crystal; case; theory; remark; result
gaseous Bi(NH2); name: amidobismuth; ωB97M-V without VV10//ωB97X-D3(BJ); not checked against measurements; orientationally averaged static electronic polarizability 8.97 Å^3
Hf0.5Zr0.5O2 (polar orthorhombic, No. 29) doped with Ca and W on 6.25% and 6.25% of the cation sites respectively; zero external stress, one Hf14Zr14Ca2W2O64 SQS supercell, one domain, index 1 for the long axis and 3 for the polar axis, pointing along P relative to fluorite; r2SCAN+rVV10; not checked against measurements; "piezoelectric coefficient e33 -1.61 C m⁻²; piezoelectric coefficient e31 -1.96 C m⁻²; piezoelectric coefficient e32 -1.68 C m⁻²; piezoelectric coefficient e15 -0.26 C m⁻²; piezoelectric coefficient e24 0.70 C m⁻²"
gas-phase reaction WO2Et2 → WO2HEt + C2H4; -; CCSD(T)//PBE0-D3(BJ); not checked against measurements; enthalpy change of the reaction at 298 K 125.2 kJ mol⁻¹
an isolated pair of neutral Be and Cl atoms; lowest electronic state found, relative to the separate atoms; scalar-relativistic PBE0; not checked against measurements; "interaction energy ΔE_int at 0.07 Å 8842.4 eV; interaction energy ΔE_int at 0.1 Å 5259.8 eV; interaction energy ΔE_int at 0.125 Å 3707.3 eV; interaction energy ΔE_int at 0.15 Å 2751.2 eV; interaction energy ΔE_int at 0.2 Å 1684.3 eV; interaction energy ΔE_int at 0.25 Å 1118.1 eV"
tetragonal P4mm PbTiO3(001) ferroelectric capacitor with Pt(001) electrodes under short-circuit boundary conditions; 16 cation planes thick, ending in TiO2 below and PbO above, fcc Pt strained to fit the film, abrupt single-domain model, polarized toward the top interface; TASK on r2SCAN+rVV10 geometries; not checked against measurements; out-of-plane electric field in the film (negative when opposite to the polarization) -0.4 MV/cm
the gas-phase dissociation MoCl3(NEt2)⁺ → MoCl3 + NEt2⁺ (rearranged); -; ωB97M-V//ωB97X-D3(BJ); not checked against measurements; energy of dissociation at 0 K 0.39 eV
a-In-Ga-O (cation ratio In:Ga = 2:1); "H atom (neighbours Ga at 1.62 Å (which has 4 O), In at 2.17 Å (5 O); nearest O at 2.46 and 2.49 Å; H at 2.28 Å) at an O vacancy holding two H (charge 0; as two H on metals; the missing O was bonded to 3 In and 1 Ga; nearest metals Ga at 1.9 Å, In at 2.2 Å, In at 2.3 Å, In at 2.5 Å and In at 3.4 Å)"; LAK on r2SCAN geometries; "such values missed their lab check, which had only other elements; a learned potential made the glass"; "nuclear quadrupole coupling constant C_Q of ²H 0.057 MHz; EFG tensor asymmetry 0.48"
polar orthorhombic (Pca21) HfO2 with La on 12.5% of the cation sites and W on 6.25% of the cation sites; stress-free, one quasi-random Hf26La4W2O64 cell; r2SCAN+rVV10; -; "volume per cation 34.77 Å^3; ⟨δ_polar⟩ of the anions from fluorite sites 0.257 angstrom"
freestanding (001)-oriented film of TiO2 in the α-PbO2 structure (Pbcn, 7 cation layers thick); hkl relative to a 4.5 Å × 5.5 Å × 4.9 Å cell, unpassivated; LDA on r2SCAN+rVV10 geometries; not checked against measurements; "surface energy σ (mean of both faces) 1.4 J/m^2; magnitude of the vacuum-level offset between the two faces 0.00 eV"
an isolated pair of neutral Cl and Ti atoms; lowest electronic state found, head-on collision, by centre-of-mass energy; scalar-relativistic Hartree-Fock; not checked against measurements; "distance of closest approach at 1 eV 1.756 angstrom; distance of closest approach at 3 eV 1.672 angstrom; distance of closest approach at 10 eV 1.494 angstrom; distance of closest approach at 30 eV 1.251 angstrom; distance of closest approach at 100 eV 0.943 angstrom; distance of closest approach at 300 eV 0.712 angstrom"
La,Ga-codoped t-Hf0.5Zr0.5O2 (P42/nmc) with 3.12% La and 3.12% Ga on the cation sublattice and 1.56% of O sites vacant for charge compensation; no applied stress, one SQS realization with cell contents Hf15Zr15LaGaO63; HSE06 on r2SCAN+rVV10 geometries; not checked against measurements; calculated bandgap (counting any defect levels) 5.7 eV
a-In-Zn-O (cation ratio In:Zn = 2:1); O atom (of those within 4 Å) whose 1s level changes most at an O vacancy holding one H (charge +1); r²SCAN; "such values missed their lab check; a learned potential made the glass; some sites include a lasting rearrangement of the glass"; "site-averaged magnitude of C_Q for ¹⁷O (6 sites) 3.17 MHz; minimum magnitude of the ¹⁷O quadrupolar coupling constant C_Q over 6 sites 1.61 MHz; largest absolute ¹⁷O NQCC (C_Q) of 6 oxygen sites 5.46 MHz; spread (1 s.d.) in the absolute value of the nuclear quadrupole coupling constant C_Q of ¹⁷O among 6 sites 1.51 MHz"